Computed values

DFT-PBEsol predicts that monoclinic Sc4In3YN8 [Pm] has a calculated band gap of 0.9 eV.
DFT-r2SCAN gives rhombohedral ordered In0.5GaAl0.5O3 [R3] (+3% uniaxial strain along [0001], other dimensions held) a calculated band gap of 3.1 eV.
DFT-PBE gives In4GaP2As3 [R3m] a calculated band gap of 0.0 eV.
DFT-r2SCAN predicts that wurtzite indium antimonide [P63mc] (-2% biaxial strain in the (0001) plane) (remark: doubtful: the gap is so narrow that the bands may be crossed or inverted) has a calculated band gap of 0.1 eV. In experiments on unstrained InSb (sphalerite, F-43m), the band gap is 0.18 eV (at Γ).
HSE06@PBE predicts that orthorhombic ordered Ga0.2Al0.8P [Imm2] (at 1.5 GPa) has a calculated band gap of 2.3 eV.
HSE06@PBE predicts that orthorhombic Hf2ZrSnO8 [Cmmm] (at 1.5 GPa) has a calculated band gap of 4.6 eV.
rev-vdW-DF2 gives rhombohedral PbSiAs2 [R3m] (at 3 GPa) a calculated band gap of 0.0 eV.
HSE06@PBE gives a freestanding sheet of Sn3Se4S2 a calculated band gap of 1.8 eV.
DFT-PBE gives CuGaO2 [P3m1] (at 4 GPa) a calculated band gap of 0.0 eV. In experiments on CuGaO2 (phase not stated) at ambient pressure, the optical gap is 3.6 eV (direct absorption edge, at F and L points).
PBEsol+D3 gives monoclinic In4GaAlSb6 [Cm] a calculated band gap of 0.0 eV.
DFT-PBEsol gives tetragonal ordered KTa0.5Nb0.5O3 [P4/mmm] (+5.4% shear strain between [001] and [100]) a calculated band gap of 1.5 eV. Measurements on unstrained KTa0.5Nb0.5O3 (alloy) find a band gap of 3.6 eV.
HSE06@PBE gives monoclinic MgSnO2 [P21/m] (+1.2% shear strain between [001] and [010]) a calculated band gap of 2.6 eV.
DFT-PBE predicts that orthorhombic Pd3Ni3Si2 [Pmmm] has a calculated band gap of 0.0 eV.
DFT-PBE gives a freestanding sheet of ScTeCl (on the lattice of GaTeCl) a calculated band gap of 2.0 eV.
DFT-PBE predicts that rhombohedral manganese(II) sulfide [R-3m] (+0.8% biaxial strain in the (0001) plane) has a calculated band gap of 0.5 eV.
vdW-DF-C09 gives orthorhombic ordered Si0.5Sn0.5 [Pmma] a calculated band gap of 0.0 eV.
DFT (LDA) predicts that orthorhombic ordered Ge0.5Si0.5O2 [Cmmm] (+4.5% shear strain between [010] and [100]) has a calculated band gap of 3.3 eV.
DFT-HSE06 predicts that a freestanding sheet of platinum diselenide has a calculated band gap of 2.0 eV.
DFT (LDA) gives CaAu2Si2 [I4/mmm] (on the lattice of CaNi2Si2) a calculated band gap of 0.0 eV.
HSE06@PBE predicts that wurtzite cadmium sulphide (-2% uniaxial strain along [11-20]) has a calculated band gap of 2.1 eV. Experimentally, unstrained CdS (P63mc) has a band gap of 2.4 eV (bulk).
DFT-r2SCAN gives AuCu7In4 [P-3m1] a calculated band gap of 0.0 eV.
PW91 predicts that tetragonal TaSi3Ge4 [P-4m2] has a calculated band gap of 0.0 eV.
RPBE gives orthorhombic HfNbTi2Si4 [Pmmm] (at 7.5 GPa) a calculated band gap of 0.0 eV.
HSE06@PBE predicts that trigonal La2YLuO6 [P3m1] (at 3 GPa) has a calculated band gap of 5.6 eV.